DFT results

r²SCAN gives the monoclinic Ti$_2$Ta$_2$C$_3$(201) surface in C2/m a surface energy per unit area of 2.42 J/m^2. PBEsol gives the orthorhombic La$_2$Ni(210) surface in Pnma (NSP calculation) a surface energy per unit area of 0.90 J/m^2. r²SCAN predicts that the monoclinic Li$_2$Ga$_2$TeSe$_3$(30$\bar{1}$) surface in C2 has a surface energy per unit area of 0.43 J/m^2. r2SCAN+rVV10 predicts that the tetragonal Cu$_2$InAlTe$_4$(100) surface in I$\bar{4}$ has a surface energy per unit area of 0.74 J/m^2. r²SCAN predicts that the tetragonal Fe$_5$Ni$_7$(113) surface in P4/mmm has a surface energy per unit area of 2.33 J/m^2. r²SCAN gives the monoclinic Pb$_2$TmSbO$_6$(10$\bar{1}$) surface in C2/c a surface energy per unit area of 0.86 J/m^2. PBEsol predicts that the tetragonal Ni$_2$B(112) surface in I4/mcm (NSP calculation) has a surface energy per unit area of 2.68 J/m^2. r²SCAN predicts that the tetragonal Ta$_2$Si(001) surface in I4/mcm has a surface energy per unit area of 2.81 J/m^2. r²SCAN predicts that the orthorhombic Y$_3$Mg$_2$Os(001) surface in Cmmm has a surface energy per unit area of 0.85 J/m^2. r2SCAN+rVV10 predicts that the monoclinic Mg$_2$Ge$_2$As$_3$P(100) surface in C2 has a surface energy per unit area of 0.94 J/m^2. r²SCAN gives the tetragonal BaLaMgRuO$_6$(100) surface in I$\bar{4}$ a surface energy per unit area of 1.25 J/m^2. r²SCAN gives the monoclinic Hf$_2$Ti$_3$C$_4$(31$\bar{2}$) surface in C2/m a surface energy per unit area of 1.92 J/m^2. r²SCAN gives the cubic ScNi$_{27}$Si$_{26}$(211) surface in Pm$\bar{3}$m (NSP calculation) (remark: perhaps lowered by a distortion) a surface energy per unit area of 0.65 J/m^2. r2SCAN+rVV10 gives the (001) surface of YCu2Te3 in C2/m a surface energy per unit area of 0.36 J/m^2. r2SCAN+rVV10 predicts that the (321) surface of Nb3Te in Pm-3n has a surface energy per unit area of 2.06 J/m^2. r²SCAN predicts that the rhombohedral Ta$_8$Rh(3$\bar{1}$$\bar{2}$1) surface in R$\bar{3}$ has a surface energy per unit area of 2.83 J/m^2. r²SCAN gives the hexagonal Ca$_2$Au$_6$Ge$_3$(0001) surface in P$\bar{6}$2m a surface energy per unit area of 0.86 J/m^2. r²SCAN gives the (111) surface of Gd2Al3 in Fdd2 a surface energy per unit area of 1.25 J/m^2. r²SCAN predicts that the A15 V$_3$As(221) surface has a surface energy per unit area of 2.44 J/m^2. r2SCAN+rVV10 predicts that the monoclinic P$_4$O$_7$(11$\bar{2}$) surface in P2$_1$/c has a surface energy per unit area of 0.17 J/m^2. r²SCAN predicts that the (105) surface of ThCr2Si2-type BaRh2As2 in I4/mmm has a surface energy per unit area of 0.76 J/m^2. r2SCAN+rVV10 gives the cubic Sc$_2$RuAg(111) surface in Fm$\bar{3}$m a surface energy per unit area of 1.74 J/m^2. r2SCAN+rVV10 gives the monoclinic Rb$_2$Pb$_2$Te$_3$(021) surface in C2/c a surface energy per unit area of 0.27 J/m^2. r2SCAN+rVV10 predicts that the orthorhombic ScIrGe(101) surface in Pnma has a surface energy per unit area of 1.86 J/m^2.